First-principles data

Experiment gives Si3N4 (amorphous) a band gap of 5.0 eV (stoichiometric). We ran HSE06@PBE on beta-silicon nitride and found that its theoretical maximum bandgap in the neighbourhood of the Fermi energy is 5.784 eV and its theoretical ε(lowest unoccupied) − ε(highest occupied) is 5.784 eV. As measured, undoped SiO2 (quartz, P3121) has a band gap of 9.0 eV (approximate). We ran HSE06@PBE on N at the O position (N_{O}) in quartz (silicon dioxide) in P3221 (1 of 18 replaced) and found that its theoretical maximum bandgap in the neighbourhood of the Fermi energy is 3.722 eV, its theoretical ε(lowest unoccupied) − ε(highest occupied) is 2.885 eV, its total spin moment m_s of the cell is 1 μB and its largest atomic spin magnetic moment is 0.283 μB. When Si2GeSn in Pmm2 (under +2% of biaxial strain in the (001) plane ({001} on the underlying tetragonal axes)) is calculated with PBE0, the theoretical maximum bandgap in the neighbourhood of the Fermi energy is 1.269 eV and the theoretical ε(lowest unoccupied) − ε(highest occupied) is 1.269 eV. We ran HSE06 on a neutral Ga-on-Al antisite in Ga2AlAs3 in Cm (30-atom cell) (remark: doubtful) and found that its theoretical maximum bandgap in the neighbourhood of the Fermi energy is 1.502 eV. When Cu2O (Pn-3m) is measured, the band gap is 2.16 eV. When cubic copper(I) oxide (Cu2O) in Pn-3m is calculated with revPBE+D3(BJ), the theoretical maximum bandgap in the neighbourhood of the Fermi energy is 0.613 eV and the theoretical ε(lowest unoccupied) − ε(highest occupied) is 0.613 eV. When Ga substituting for Zn in perovskite KZnF3 in Pm-3m (25% Ga) is calculated with PBE+U, the theoretical maximum bandgap in the neighbourhood of the Fermi energy is 3.356 eV and the theoretical ε(lowest unoccupied) − ε(highest occupied) is 0.000 eV. In experiments on undoped La2O3 (P-3m1), the band gap is 6.0 eV. We ran HSE06 on a neutral La interstitial in La2O3 in P-3m1 (under -1% of biaxial strain in the (0001) plane, 30-atom cell) and found that its theoretical maximum bandgap in the neighbourhood of the Fermi energy is 4.121 eV and its theoretical ε(lowest unoccupied) − ε(highest occupied) is 0.000 eV. When Ti at the Sc position (Ti_{Sc}) in tetragonal ordered Sc0.8In0.2N in I4/m (1 of 12 replaced) is calculated with PBE (remark: doubtful), the theoretical maximum bandgap in the neighbourhood of the Fermi energy is 0.770 eV.